* GeTi3O8 in C222, N substituting for O (site 1 of 3), 4.17% N: DFT (PBEsol) total spin moment per cell 1 μ_B, largest on-site spin moment 0.497 μ_B
* ordered InGa₀.₅Al₀.₅O₃ in P-6m2, lead dopant on an indium site, 1-in-8 replacement: DFT (PBEsol) (remark: doubtful) total spin moment per cell 0.125 μ_B, largest on-site spin moment 0.021 μ_B
* K₂MgH₄ in I4/mmm, europium dopant on a potassium site, biaxial ε_∥ = +3.6% on (001), doping level 1/18: DFT (r2SCAN) (remark: doubtful) total spin moment per cell 7.33 μ_B, largest on-site spin moment 6.692 μ_B
* ordered Sn₁.₅GeSi₀.₅N₄ in C2/m, gallium dopant on a tin site (6-fold site), 1-in-6 replacement: DFT (PBEsol) (remark: doubtful) total spin moment per cell 0.189 μ_B, largest on-site spin moment 0.030 μ_B
* CdCl₂ in R-3m, antimony dopant on a cadmium site, 25% Sb doping: DFT (LDA) total spin moment per cell 1 μ_B, largest on-site spin moment 0.448 μ_B
* ordered Mg₀.₅Zn₀.₅SnO₃ in R3, neutral zinc on the tin site (site 2 of 2), supercell of 40 atoms: PBE+U total spin moment per cell 2 μ_B, largest on-site spin moment 0.186 μ_B
* ordered LiTa₀.₅Nb₀.₅O₃ in R3, neutral lithium monovacancy (site 1 of 2), supercell of 40 atoms: DFT (PBEsol) total spin moment per cell 0.999 μ_B, largest on-site spin moment 0.082 μ_B
* Ga2AlP3 in P3m1, neutral P vacancy (next to 3 Al and 1 Ga), 24-atom cell: HSE06+D3(BJ) (remark: doubtful) total spin moment per cell 0.500 μ_B, largest on-site spin moment 0.038 μ_B
* inverse spinel MgGa2O4 in Imma, neutral Mg vacancy, 28-atom cell: DFT (PBE) total spin moment per cell 2 μ_B, largest on-site spin moment 0.405 μ_B
* NaMnO₂ in P-1, titanium dopant on a manganese site, 1-in-8 replacement: DFT (PBE) total spin moment per cell 3 μ_B, largest on-site spin moment 3.714 μ_B
* α-CsCl, selenium dopant on a chlorine site, 1-in-16 replacement: DFT (PBEsol) total spin moment per cell 1 μ_B, largest on-site spin moment 0.343 μ_B
* ordered Sn₀.₇₅Si₀.₂₅C in P-43m, neutral carbon monovacancy, supercell of 32 atoms: PBE+D3 (remark: doubtful: the moment doesn't fit the electron count, so bands are partly filled on this k-mesh) total spin moment per cell 1.037 μ_B, largest on-site spin moment 0.312 μ_B
* MoSTe in P3m1, nitrogen dopant on a sulfur site (site 4 of 4), 25% N doping: DFT (LDA) (remark: doubtful) total spin moment per cell 0.265 μ_B, largest on-site spin moment 0.102 μ_B
* NaCl-type CsI, neutral iodine monovacancy, supercell of 32 atoms: DFT (PBE) total spin moment per cell 0.922 μ_B, largest on-site spin moment 0.156 μ_B
* ordered Hf₀.₂₅Ti₀.₂₅Zr₀.₅O₂ in I-42m, niobium dopant on a hafnium site, 1-in-5 replacement: DFT (r2SCAN) total spin moment per cell 1 μ_B
* ordered Cd₀.₂₅Zn₀.₇₅S₀.₂₅Se₀.₇₅ in R3m, neutral cadmium monovacancy, supercell of 32 atoms: DFT (r2SCAN) (remark: doubtful: the moment doesn't fit the electron count, so bands are partly filled on this k-mesh) total spin moment per cell 0.889 μ_B, largest on-site spin moment 0.117 μ_B
* InGa5Al2N8 in I-4m2, neutral Ga vacancy (site 1 of 2), 32-atom cell: DFT (LDA) total spin moment per cell 0.945 μ_B, largest on-site spin moment 0.430 μ_B
* ordered Sn₀.₂₅Ge₀.₇₅ in P-3m1, indium dopant on a germanium site (site 2 of 3), 1-in-24 replacement: hybrid DFT (HSE06) (remark: doubtful) total spin moment per cell 0.941 μ_B
* OsSi in R3, neutral silicon on the osmium site (13-fold site), (111)-oriented, in-plane biaxial strain of +1%, supercell size 32 atoms: DFT (PBE) (remark: doubtful: the moment doesn't fit the electron count, so bands are partly filled on this k-mesh) total spin moment per cell 0.604 μ_B, largest on-site spin moment 0.045 μ_B
* chalcopyrite CuAlS₂, neutral copper on the aluminum site, supercell of 32 atoms: DFT (PBE) (remark: doubtful: the moment doesn't fit the electron count, so bands are partly filled on this k-mesh) total spin moment per cell 0.597 μ_B, largest on-site spin moment 0.061 μ_B
* Ni3TeO6 in R3, Nb substituting for Te, 1 in 4: DFT (PBEsol) (remark: not the ground state) total spin moment per cell 23 μ_B, largest on-site spin moment 1.551 μ_B
* Ba2LaTaO6 in R-3, Hf substituting for Ta, 1 in 4: DFT (PBEsol) total spin moment per cell 1 μ_B, largest on-site spin moment 0.124 μ_B
* ordered Ga₀.₂₅Al₀.₇₅As in R3m, cadmium dopant on an aluminum site (site 3 of 3), 1-in-12 replacement: DFT (PBEsol) (remark: doubtful) total spin moment per cell 0.483 μ_B, largest on-site spin moment 0.108 μ_B
* ordered SnS₁.₅Se₀.₅ in P3m1, arsenic dopant on a sulfur site (site 3 of 3), 1-in-12 replacement: r2SCAN+rVV10 (remark: doubtful) total spin moment per cell 0.111 μ_B, largest on-site spin moment 0.030 μ_B